At the r2SCAN level, NbFePt3 (C2/c) shows a calculated band gap of 0.0 eV.
According to r2SCAN, La3PdZn2 (P4/mmm) has a volume of 26 Å³ per atom.
According to r2SCAN, Sr2In12Ga (P4/nbm) has a mean Bader basin volume (Sr) of 22.6 Å³, a mean Bader basin volume (In) of 29.5 Å³ and a mean Bader basin volume (Ga) of 21.3 Å³.
According to r2SCAN+rVV10, CsBeCrSe3 (Cmcm) has an energy above hull of 0.0 meV/atom, a cohesive energy of 3.83 eV/atom and a density of 4.89 g/cm³.
At the r2SCAN level, PrAgPb (P63mc) shows a field gradient Vzz (Ag) of 2.77 ×10²¹ V/m², a field gradient's asymmetry (Ag) of 0.00, a field gradient Vzz (Pb) of 13.0 ×10²¹ V/m² and a field gradient's asymmetry (Pb) of 0.00.
According to r2SCAN+rVV10 shifted to the HSE06 gap, TiF4 (C2/c) has a refractive index at long wavelengths of 1.61, an electronic permittivity of 2.60, a refractive index at 589 nm of 1.63, a birefringence at long wavelengths of 0.075, a birefringence at 589 nm of 0.079 and a Abbe number of 48.
At the r2SCAN+U shifted to the HSE06 gap level, K3Cr(CO3)(PO4) (P21/m) shows an onset of direct absorption at 1 per μm of 5.53 eV, a calculated onset above band gap of 1.52 eV, an onset of direct absorption at 10 per μm of 7.02 eV, a direct absorption at 589 nm of 0.00 per μm and an efficiency of an ideal solar cell 0.5 μm thick by direct absorption of 0.0 %.
At the r2SCAN level, La2Pd2Si (C2/c) shows a permittivity at 633 nm (ε1) of 1.1 and a permittivity at 633 nm (ε2) of 21.